| crystal | symmetry | lab value | theory | result |
|---|---|---|---|---|
| fcc Ti | - | Ti (fcc, Fm-3m): a = 4.02 Å (film, nanostructure, nanocrystalline, initial growth stage, ion-beam sputtered); Ti (α, hexagonal, P63/mmc): density 4.5 g/cm³ | GGA-PBE | crystallographic density Dx 4.584 g cm⁻³; average distance from each atom to its closest neighbor 2.905 Å; lattice parameter along the a axis 4.109 Å; average nearest-neighbor distance at the 12-coordinate Ti site 2.905 Å |
| trigonal SbI3 | P-31m | SbI3 (rhombohedral, R-3): density 4.92 g/cm³ (298 K) | PBE+D3(BJ) | crystallographic density Dx 5.148 g cm⁻³; average distance from each atom to its closest neighbor 3.032 Å; lattice parameter along the a axis 7.373 Å; c 6.886 Å; average nearest-neighbor distance at the 6-coordinate Sb site 3.032 Å |